HfO2:Tm (Pca2₁, 12.5% cation-site substitution, 3.12% of O sites vacant for charge balance), stress-free, one SQS (Hf28Tm4O62), homogeneous switching, polar layers become spacers and spacers become polar by DFT-r2SCAN (remark: not checked against measurements) → energy barrier to polarisation reversal, ΔE_b 50.0 meV per formula unit, ΔE(reversed − initial), same dopant site occupancy 37.5 meV per formula unit, half the switched polarization along c 42.3 μC/cm²
pristine tungsten (110) substrate, adsorbed product of the step AlMe2(OiPr) → AlMe(OiPr)* + Me*, adsorbed at a surface density of 0.88 × 10¹⁴ per cm² by r²SCAN on r²SCAN+rVV10 geometries (remark: the product may have lower forms) → work function with the adsorbate present 3.95 eV
zinc-blende CdTe [F-43m], F on Te's site, charge +1, C2v symmetry by HSE06 at r²SCAN's lattice → mean bond length d_F–Cd from the defect F to its 2 nearest Cd atoms (64-atom host supercell, 1×1×1 k-mesh) 2.217 Å
monoclinic ZrO2, Ca–Si defect pair (Ca_Zr–Si_Zr), charge -2, C1 symmetry, local vibrational mode: the highest of 3, mainly a stretch of O-Si by DFT-r2SCAN → mode kinetic energy fraction on O at 1.62 Å from the defect's Si 0.73, kinetic energy distribution (KED) fraction for the Si atom in the defect 0.19, mode kinetic energy fraction on O at 1.67 Å from the defect's Si 0.03
monoclinic HfO2, N–S defect pair (N_O–S_O), defect charge +1, O site with CN = 3, C1 point symmetry by RPBE at r²SCAN's lattice → length of the defect's N-S bond 1.738 Å
stibnite (Sb2S3), Ge replacing Sb, Wyckoff position 4c, coordinated by 5 S at an average distance of 2.70 Å by DD-RSH-CAM → Ge–S nearest-neighbour bond length for charge +1 2.19 Å, off-center distance of the Ge dopant, charge state +1 0.99 Å, Ge–S nearest-neighbour bond length for charge -1 2.38 Å, off-center distance of the Ge dopant, charge state -1 0.03 Å
polar o-ZrO2 co-doped on the cation sublattice with Ge (6.25%) and Ti (6.25%), fully relaxed, one Zr28Ge2Ti2O64 special quasirandom structure (SQS), single-domain, x_1 along the long axis and x_3 along P, with P referenced to fluorite by DFT (LDA) (remark: not checked against measurements) → C44 76 GPa, C55 63 GPa, C66 107 GPa
the reaction HCOOH* → CHOH* + O* on Ru(0001) precovered with 5.9 O per nm², 1.02 nm² cell by harmonic transition-state theory on optB88-vdW//rev-vdW-DF2 (remark: the same calculation in rev-vdW-DF2 missed its lab check on clean surfaces' barriers; the barrier may be too high, as the path starts above the reactants' lowest state) → log₁₀ of the forward rate constant k_f (s⁻¹) at 200 °C -0.6, log₁₀ of the forward rate constant k_f (s⁻¹) at 300 °C 1.6, log₁₀ of the forward rate constant k_f (s⁻¹) at 400 °C 3.1, log10 of the reverse rate coefficient in s⁻¹ per surface site at 300 °C, for unit coverages of the reacting species 5.6
pristine tantalum (110) substrate, O atom (bonded to C, and to 3 Ta of the surface) of intact adsorbed acetic acid, adsorbed at a surface density of 0.81 × 10¹⁴ per cm² by r²SCAN ΔSCF on r²SCAN+rVV10 geometries (remark: not checked against measurements; at best metastable, as a reacted form is lower) → O 1s BE shift (after adding the work function of the surface without adsorbates, reference: O attached to C in AcOH vapor) -1.17 eV, O 1s BE shift, initial-state part (adsorbate-free surface WF added, reference: O bonded to C in gas-phase AcOH) 2.84 eV, electronic relaxation part of the work-function-corrected oxygen 1s XPS shift vs. O attached to C in AcOH vapour (Φ of the adsorbate-free surface added) -4.01 eV
extra Ir in BPSG doped at 3 B and 2 P per 14 Si, charge state 0, averaged over cells by DFT-r2SCAN (remark: the glass is a bond-switching model) → QTAIM charge of Ir at the transition state of migration -0.10 e, total spin magnetic moment at the top of the migration barrier 1 μB, distance from Ir to its nearest atom at the transition state of migration 2.01 Å, network deformation energy of the glass in the activated state of the diffusion hop 4.50 eV
gaseous La(OAc)3, name: tris(acetato)lanthanum by binary-encounter-Bethe (BEB) theory on Hartree-Fock orbitals with an ωB97M-V threshold (remark: not checked against measurements) → total ionisation cross section σ_ion for 100 eV electrons 25.2 Å², total ionisation cross section σ_ion for 200 eV electrons 21.3 Å², total ionisation cross section σ_ion for 500 eV electrons 13.1 Å², total ionisation cross section σ_ion for 1000 eV electrons 8.08 Å²
the reaction Al(CH3CH(CH2)CH3)(Cp)* → Al(Cp)* + CH3CH(CH2)CH3* on Al/Ir-terminated IrAl(110) by harmonic transition-state theory on optB88-vdW//rev-vdW-DF2 (remark: the same calculation in rev-vdW-DF2 missed its lab check on barriers; an adsorbate's ring lies on the surface, and has nearly left its metal; the barrier may be far too high, as the top wasn't joined to the reactant; no saddle, as the path falls straight to the products) → log₁₀ of the forward rate constant k_f (s⁻¹) at 200 °C 2.0, log₁₀ of the forward rate constant k_f (s⁻¹) at 300 °C 4.1, log₁₀ of the forward rate constant k_f (s⁻¹) at 400 °C 5.5
(100) facet of HfF4, ligand transfer F* + AlCl3 → Cl* + AlFCl2, which hands Cl to a top Hf atom (originally bonded to 6 F), in-plane supercell area: 1.52 nm2 by RPBE//r²SCAN+rVV10 (remark: not checked against measurements) → energy of the most strongly bound state found relative to the separated reactants -0.24 eV, energy of the separated products relative to the most strongly bound state found 0.38 eV
gaseous PtH, name: platinum monohydride by binary-encounter-Bethe (BEB) theory on G0W0 levels//ωB97X-D3(BJ) (remark: not checked against measurements) → maximum total electron ionization cross section σ_max 8.52 Å², electron energy at which the ionization cross section peaks 67 eV
hydroxylated α-Al2O3(1-102), with 4.1 terminal OH and 4.1 bridging OH per nm², after replacing 8.2 OH per nm² by Cl, reaction OH(surface) + HCl(g) → Cl(surface) + H2O(g), in-plane supercell area: 1.22 nm2 by RPBE//r²SCAN+rVV10 (remark: not checked against measurements; a rebuilt layer, which a real surface needn't reach; the starting surface has a lower form) → integral reaction energy at this coverage, averaged from zero coverage 0.18 eV, average reaction energy from 5.8 per nm² to this coverage 0.53 eV
TiN(100) (clean surface), P atom (in Cl2P; bonded to 2 Cl, and to Ti of the surface) of reacted PCl3 (split into Cl2P (on Ti) and Cl (on Ti)), adsorbed at a surface density of 0.86 × 10¹⁴ per cm² by RPBE ΔSCF on r²SCAN+rVV10 geometries (remark: its lab check passed, but had no case like this; other products may be lower) → BE(P 2p3/2) relative to the Fermi edge with single-line experimental calibration 130.17 eV
clean c-TaN(100) with a distorted structure, N atom (in C12H30N4W; bonded to C and W, and to Ta of the surface; one of 2 alike) of reacted W(NtBu)2(NMe2)2 (split into C10H24N3W (on N and Ta) and C2H6N (on Ta)), adsorbed at a surface density of 0.65 × 10¹⁴ per cm² by r²SCAN ΔSCF on r²SCAN+rVV10 geometries (remark: its lab check passed, but had no case like this; the thin slab distorts; the surface is metastable, as it has a lower form; the slab is probably too thin, so it may be 0.4 eV off; other products may be lower) → BE(N 1s) relative to the Fermi edge with single-line experimental calibration 397.68 eV, nitrogen 1s core-electron binding energy shift (ΔCEBE) from the same level in the substrate -0.75 eV, initial-state component of the N 1s binding energy shift with respect to the substrate line -1.13 eV, final-state relaxation term in BE(N 1s) − BE(substrate N 1s) 0.38 eV
Ta4N5 [I4/m], Sn replacing Ta by RPBE on r²SCAN geometries (remark: not checked against measurements) → solution energy of Sn relative to bulk Sn and bulk Ta 5.17 eV
In2O3:Se (Ia-3, [Se] = 9.5×10²⁰ cm⁻³, 2.08% of O sites), periodically repeated neutral dopants, lattice constants fixed at the undoped r2SCAN values, no SOC by HSE06 on r²SCAN geometries (remark: not checked against measurements) → doping-induced valence band edge shift (aligned at the host cores) 0.004 eV, spectral weight retained by the valence band edge 95 %, projection of the VBM state onto Se 1.5 %, doping-induced conduction band edge shift (aligned at the host cores) 0.079 eV, spectral weight P_Km(k) of the conduction band edge state 97 %, Se character of the CBM 1.4 %
amorphous phase of CaMgSi2O6, reaction Mg-O + NH3 → Mg-NH2 + H-O of one molecule with one Mg-O bond, typical Mg–O bond of 1.96 Å, with 4 O around the attacked Mg and 1 Si, 1 Mg and 1 Ca on the leaving O, at angles of 104° and 127° to the bond by r²SCAN on r²SCAN+rVV10 geometries (remark: barely checked against measurements; a learned potential made the glass; other bonds change too; probably about 0.2 eV too low, to judge by coupled cluster on molecules; the search is unsure in glasses with a metal; includes the molecule's move from another atom, where it may react more easily; the attacked bond doesn't fully break) → activation barrier ΔE‡ referenced to the molecule's most stable precursor state at the bond 1.70 eV
Si(001)/SiO2 interface, Si dangling bond (backed by three Si, a centre of the Pb family) near the interface, 0.9 Å into the Si from interface 1, total charge 0, reaction: Si-Cl + H2O → Si-OH + HCl by r²SCAN+rVV10 (remark: one path at one site in one model; the products have a lower arrangement; not checked against measurements) → final-state energy relative to the isolated neutral passivated site and gas-phase H2O 1.11 eV
shorted capacitor of tetragonal (P42/nmc) HfO2 (100) between O-ended IrO2(100) electrodes, 8 cation planes thick, clamped to the polar phase's lattice, pseudocubic indices, fourfold axis in the plane along the polar phase's long axis, rutile IrO2 strained to fit the film, abrupt single-domain model by spin-polarized r²SCAN+rVV10 on geometries relaxed without spin (remark: not checked against measurements; the electrode is strained by up to 5.1%; the film didn't stay uniform, so its phase and any polarization are only the starting ones; an electrode reconstructed; the reference film became distorted at an interface) → ΔE vs. the same capacitor with a polar film -2 meV per formula unit
AlN (wurtzite), Be content 16.7% and Sn content 16.7% of cation sites, zero stress, single Al32Be8Sn8N48 SQS, homogeneous polarization switching via the nonpolar h-BN-like phase by DFT (LDA) (remark: not checked against measurements) → energy barrier to polarisation reversal, ΔE_b 270.5 meV per formula unit, ΔE(reversed − initial), same dopant site occupancy -2.8 meV per formula unit, half the switched polarization along c 135.4 μC/cm²
free-standing ZrO2 slab (parent phase: monoclinic P21/c, orientation: (-111), cation layers: 6), bare termination, 44 Å² cell containing 1 Al in place of Zr and 1 F in place of O, at the outermost cation layer by r²SCAN on r²SCAN+rVV10 geometries (remark: not checked against measurements) → doping energy per Al atom with corundum Al2O3 and HF as reservoirs, forming monoclinic ZrO2 and H2O -0.569 eV per Al, change in the vacuum level difference across the slab relative to the undoped slab (surface closer to the dopants minus surface farther away) 0.01 eV
rock salt AlN with Li on 4.17% of the cation sites and Ta on 4.17% of the cation sites, stress-free, one quasi-random Al44Li2Ta2N48 cell by DFT-PBEsol (remark: the same calculation in r2SCAN+rVV10 missed its lab check) → energy relative to the wurtzite-type (B4) structure 151.8 meV per formula unit
atomic Al adsorbed on Al-terminated D023-ZrAl3(110) by RPBE//rev-vdW-DF2 (remark: the same calculation in rev-vdW-DF2 missed its lab check) → formation energy relative to Al(s) 0.00 eV
film of Hf0.5Zr0.5O2 on SiO2-covered Si(001), O vacancy (charge +2; 2.3 Å into the amorphous SiO2 from the SiO2/Hf0.5Zr0.5O2 interface nearest the channel's lower face; nearest its centre are O at 2.6 Å, Si at 2.9 Å and O at 3.0 Å) in a stack by PBEsol on HSE06 geometries (remark: atoms' shifts narrowly missed their lab check; one small model of the interface; includes a wider rearrangement of the stack; atoms move off their sites) → defect-induced O 1s XPS binding energy shift in the initial-state approximation for the one atom of the higher-valued of 2 types located 3.7 Å from the center of the defect 0.05 eV, initial-state O 1s BE with the defect minus that without it, for one atom 3.8 Å from the defect center 0.00 eV, initial-state O 1s BE with the defect minus that without it, for one atom 3.9 Å from the defect center 0.15 eV, initial-state Si 2p BE with the defect minus that without it, for one atom 3.9 Å from the defect center -0.21 eV, initial-state Si 2p BE with the defect minus that without it, for one atom 4.0 Å from the defect center 0.03 eV
short-circuited Pt(111)/wurtzite Al0.67Sc0.33N(0001)/Pt(111) capacitor, 8 cation planes thick, ordered alloy with zigzag chains of the rarer cation, fcc Pt strained to fit the film, abrupt single-domain model, polarized from bottom to top, with one added N atom in the layer of cation plane 4 from the bottom, one per 55 Å², neutral cell by LDA on r²SCAN+rVV10 geometries (remark: not checked against measurements) → energy to add one N relative to N2 at 0 K, uncorrected 2.46 eV
w-AlN, B–B defect pair (B_Al–B_Al), charge +1, spin 1/2, about C1 symmetry, nucleus: Al with 4 N at 1.85 to 1.96 Å, 1.96 Å from the atom with the most spin by r²SCAN on HSE06 geometries (remark: the isotropic part lacks core polarization) → isotropic hyperfine parameter a for ²⁷Al -24.9 MHz, ²⁷Al dipolar hyperfine coupling b (A_∥ = a_iso + 2b) 0.88 MHz
zircon-type HfSiO4, N–H defect pair (N_O–H_i), net charge +2 e by DFT-r2SCAN → Bader partial charge q on one oxygen atom lying 1.7 Å from the defect center -1.02 e, Bader partial charge q on one silicon atom lying 2.0 Å from the defect center 3.16 e, average net Bader charge of 2 oxygen atoms at a distance of 2.3 Å from the defect centre -1.49 e, Bader partial charge q on one hafnium atom lying 2.4 Å from the defect center 2.67 e, Bader partial charge q on one oxygen atom lying 2.5 Å from the defect center -1.49 e, Bader partial charge q on one oxygen atom lying 2.6 Å from the defect center -1.48 e
the aqueous cleavage of the Nb-N bond of NbO(OH)2-NHNbO(OH)2 (a cluster model of the oxidised surface of a nitride of Nb) by acid hydrolysis with H3O⁺, 3 further explicit waters, etchant at 1 mol/L, hydrolysis by LC-ωPBE-D3(BJ)/SMD//B3LYP-D4 (remark: this method missed its lab check; includes the metal's uptake of water; the metal may hold too few waters; forms with a further bridge, which can be much lower, were left out) → ΔG_RC relative to isolated reactants (T = 25 °C) -79.2 kJ mol⁻¹, free energy change from the separate reactants to the Nb-N bond-breaking transition state at 25 °C -52.4 kJ mol⁻¹, G(product complex) − G(separated reactants) at 25 °C -132.1 kJ mol⁻¹
Al2SbAs [P-4m2], O interstitial defect, ordered alloy, under the most favorable growth conditions for the defect, Δμ_O = -5.29 eV relative to the elemental phase by r²SCAN+rVV10 with HSE06 band edges (remark: not converged with the cell's size; a lower state may be missing; not checked against measurements) → formation energy at the VBM for charge state 0 2.97 eV